{"compound": "the gas-phase reaction Mg(NiPr2)2 → MgH(NiPr2) + iPrN=CMe2", "method": "ωB97M-V//PBE0-D3(BJ)", "remark": "not checked against measurements", "reaction enthalpy at 298 K [kJ/mol]": 128.4, "Gibbs free energy of reaction at 298 K and 1 bar [kJ/mol]": 70, "Gibbs free energy of reaction at 500 K and 1 bar [kJ/mol]": 26, "Gibbs free energy of reaction at 700 K and 1 bar [kJ/mol]": -17}
{"compound": "gas-phase silylation Ir(acac)(CO)2 + SiH2Cl2 → Ir(SiHCl2)(CO)2 + Hacac", "system": "Hacac: acetylacetone (enol), acac: acetylacetonate", "method": "r2SCAN-D4//ωB97X-D3(BJ)", "remark": "not checked against measurements", "enthalpy of reaction at 298 K [kJ/mol]": 114.7}
{"compound": "the gas-phase reaction Zn(acac)2 + NH3 → Zn(NH2)(acac) + Hacac", "system": "acac: acetylacetonato", "method": "PBE0-D3(BJ)", "remark": "not checked against measurements", "reaction enthalpy at 298 K [kJ/mol]": 107.6, "ΔS_rxn at 298 K and 1 bar [J/(mol K)]": 60}
{"compound": "the gas-phase reaction SeH(CF3) → Se + CHF3", "method": "ωB97M-V//PBE0-D3(BJ)", "remark": "not checked against measurements", "reaction enthalpy at 298 K [kJ/mol]": 135.4, "Gibbs free energy of reaction at 298 K and 1 bar [kJ/mol]": 101, "Gibbs free energy of reaction at 500 K and 1 bar [kJ/mol]": 78, "Gibbs free energy of reaction at 700 K and 1 bar [kJ/mol]": 56}
{"compound": "gas-phase formation of SiH₃SiHI₂ and H₂ from SiH₂I₂ and SiH₄ by silylation", "method": "PW6B95-D3(BJ)//ωB97X-D3(BJ)", "remark": "not checked against measurements", "enthalpy of reaction at 298 K [kJ/mol]": 0.6}
{"compound": "the gas-phase reaction Si(OiPr)4 + HF → SiF(OiPr)3 + iPrOH", "method": "ωB97M(2)//PBE0-D3(BJ)", "remark": "not checked against measurements", "reaction enthalpy at 298 K [kJ/mol]": -29.2}
{"compound": "gas-phase reaction Si(OCH3)3(CH2CH2CH3) + Si(OH)(CH3)(OSiH3)2 → Si(CH3)(OSiH3)2(OSi(OCH3)2(CH2CH2CH3)) + CH3OH", "system": "second reactant: a molecular model of a silanol beside a methyl; surface modeled: a low-k organosilicate", "method": "PBE0-D3(BJ)//ωB97X-D3(BJ)", "remark": "not checked against measurements", "enthalpy of reaction at 298 K [kJ/mol]": -39.4}
{"compound": "gas-phase reaction CH3CH2SH + Si(OH)(OSiH3)3 → H2O + Si(OSiH3)3(SCH2CH3)", "system": "second reactant: a molecular model of a lone silanol; surface modeled: silica", "method": "r2SCAN-D4//ωB97X-D3(BJ)", "remark": "not checked against measurements", "enthalpy of reaction at 298 K [kJ/mol]": 52.8}
{"compound": "the gas-phase ligand exchange VOCl3 + Zn(C2H5)2 → VO(C2H5)Cl2 + Zn(C2H5)Cl", "method": "PW6B95-D3(BJ)//ωB97X-D3(BJ)", "remark": "not checked against measurements", "enthalpy of reaction at 298 K [kJ/mol]": -60.8}
{"compound": "gas-phase reaction CoCp2 + H2O → CoCp(OH) + CpH", "method": "ωB97M-V//PBE0-D3(BJ)", "remark": "not checked against measurements; unsure, as CCSD(T) disagrees; a ground state's spin is unsure", "reaction enthalpy at 298 K [kJ/mol]": 90.8, "Gibbs free energy of reaction at 298 K and 1 bar [kJ/mol]": 74, "Gibbs free energy of reaction at 500 K and 1 bar [kJ/mol]": 62, "Gibbs free energy of reaction at 700 K and 1 bar [kJ/mol]": 50}
{"compound": "gas-phase reaction HfCp2Cl2 + B(OH)(OSiH3)2 → Hf(OB(OSiH3)2)CpCl2 + CpH", "system": "second reactant: a molecular model of boron's hydroxyl; surface modeled: silica", "method": "PW6B95-D3(BJ)//ωB97X-D3(BJ)", "remark": "not checked against measurements", "enthalpy of reaction at 298 K [kJ/mol]": 7.7}
{"compound": "gas-phase oxidative addition WCp2 + H2 → WH2Cp2", "method": "r2SCAN-D4//ωB97X-D3(BJ)", "remark": "the same calculation in ωB97M-V missed its lab check on transition metals' reaction enthalpies; strong spin-orbit coupling is left out", "enthalpy of reaction at 298 K [kJ/mol]": -165.1}